First-principles data

Al2Mg2S2Se3 (space group P-3m1), uniaxial strain ε = -3% along [1-100]
functional: DFT (LDA)
computed VBM–CBM gap: 1.15 eV

AlIn3P2Sb2 (space group Cmm2)
functional: AK13
CBM effective mass: 0.12 m0

Ba2GaSbO6 (space group Fm-3m)
functional: DFT-PBEsol
volume: 13.0 Å3/atom

CaGeO3 perovskite (space group Pnma), -1.5% isotropic strain within the (100) plane
functional: HISS
computed VBM–CBM gap: 5.11 eV

zirconium titanium vanadium arsenide (Zr2TiVAs2) (space group Immm)
functional: DFT (r2SCAN)
volume: 17.1 Å3/atom

Y2AgAsTe2 (space group I-4m2)
functional: DFT (LDA)
remark: doubtful: it includes the strain energy of another functional's geometry
ΔE_f: -0.73 eV atom⁻¹

Nb-Re-Ni compound Nb10ReNi (space group I4/mmm)
functional: DFT-PBEsol
near-Fermi-level density of states (DOS, window half-width ≈ 0.4 eV): 0.945 states/eV per atom

In2Al5P3Bi4 (space group R3m)
functional: SevenNet-0 (machine-learned potential)
softest optical mode frequency at q = 0 (negative if unstable): 17.42 cm⁻¹

KRb2Cu3P2 (space group R-3m)
functional: r2SCAN+D3(BJ)-ATM
volume: 24.6 Å3/atom

zirconium tantalum carbide (Zr3TaC) (space group Pm-3m)
functional: SevenNet-l3i5 (machine-learned potential)
ΔE_f: -0.13 eV atom⁻¹

Cd2Hg2SeS2Te (space group Pm)
functional: DFT-PBEsol
volume: 28.0 Å3/atom

CsLiTe (space group P4/nmm)
functional: DFT-PBEsol
elastic constant C13: 11.51 GPa
elastic constant C33: 26.80 GPa
elastic constant C44: 6.68 GPa
ν_VRH: 0.263
polycrystalline P-wave velocity: 2.632 km/s
transverse elastic wave velocity in the polycrystal: 1.492 km/s

lanthanum gold sulfide (LaAuS2) (space group Pmma)
functional: HISS
transverse elastic wave velocity in the polycrystal: 2.012 km/s
θ_D from elastic constants: 227.3 K

InGa5Se5S (space group Cm), at 4 GPa
functional: r2SCAN+D3(BJ)
volume: 22.5 Å3/atom

TaNaOCl4 (space group C2), -0.8% isotropic strain within the (100) plane
functional: MS-PBEl
computed E_g (direct): 3.029 eV

copper tin antimonide (Cu5SnSb) (space group P4/mmm)
functional: hybrid DFT (HSE06)
remark: doubtful: it relaxed to a cell whose proportions differ from the given one's by over 8%
volume: 16.2 Å3/atom

chalcopyrite-type SnZnSb2, +0.75% isotropic strain within the (110) plane
functional: HISS
computed VBM–CBM gap: 0.78 eV
experimental value: unstrained SnZnSb2 (chalcopyrite, I-42d): band gap = 0.4 eV

TaSbO5 (space group P4/n)
functional: hybrid DFT (HSE06)
computed VBM–CBM gap: 4.06 eV

gallium aluminum nitride (GaAl2N3) (space group P-3m1), uniaxial strain ε = +2% along [11-20]
functional: DFT (r2SCAN)
unit-cell parameter a: 2.902 Å
unit-cell edge length c: 7.098 Å
ρ: 5.252 g cm⁻³
mean nearest-neighbour distance: 2.021 Å
min. Ga–1NN distance: 2.067 Å
distance from Ga to its farthest first-shell neighbor: 2.111 Å

K2PdS2 (space group Immm)
functional: optB88-vdW
volume: 24.1 Å3/atom

AgAlGeS4 (space group I-4)
functional: DD-r2SCANH
computed E_g (direct): 4.178 eV

CrPdFeNi3 (space group R3m)
functional: DFT (r2SCAN)
remark: not the ground state
near-Fermi-level density of states (DOS, window half-width ≈ 0.4 eV): 1.167 states/eV per atom
spin polarization P close to the Fermi level: -10.51 %
frequency of the highest optical mode at Γ in the computed cell: 381.8 cm⁻¹
maximum atom-resolved spin moment: 3.423 Bohr magnetons
excess enthalpy over a mechanical mixture of F-43m CrPdNi4 and F-43m CrPdFe4: -61.47 meV atom⁻¹

CdPbSSe (space group R3m)
functional: PET-MAD-S 1.6 (machine-learned potential)
compression modulus: 61 GPa

SrHe2TiF6 (space group Fm-3m)
functional: DFT-PBEsol
ΔE_f: -2.93 eV atom⁻¹

yttrium bismuth antimonide (Y4Bi3Sb) (space group Cmmm)
functional: DFT (r2SCAN)
remark: without LO-TO splitting
ω_max(Γ): 175 cm⁻¹

RbBC (space group P6_3/mmc)
functional: HSEsol
computed VBM–CBM gap: 0.57 eV

Nb2ZrSe4Te2 (space group P3m1)
functional: DFT (LDA)
near-Fermi-level density of states (DOS, window half-width ≈ 0.2 eV): 0.620 states/eV per atom

potassium indium hydride (KInH2) (space group Cmcm)
functional: SG4
remark: doubtful
hole effective mass m_h* harmonically averaged over directions: 0.163 m0

ZnLiPO4 (space group I-4), uniaxial strain ε = +1% along [100]
functional: DFT (r2SCAN)
static k value: 5.6

B4As3P (space group Cm)
functional: hybrid DFT (HSE06)
remark: doubtful: it includes the strain energy of another functional's geometry
excess enthalpy over a mechanical mixture of P63mc BP and P63mc BAs: 12.99 meV atom⁻¹

Pt-Pd compound PtPd (space group P-6m2)
functional: PET-OMAD-S (machine-learned potential)
Hill shear modulus: 48.56 GPa
aggregate Young's modulus Y (VRH): 136.3 GPa
elastic constant C11: 340.5 GPa
elastic constant C12: 221.5 GPa
elastic constant C13: 171.3 GPa
elastic constant C33: 322.5 GPa

Ti-Ru compound Ti3Ru (space group Cmcm)
functional: r2SCAN+rVV10
near-Fermi-level density of states (DOS, window half-width ≈ 0.2 eV): 0.890 states/eV per atom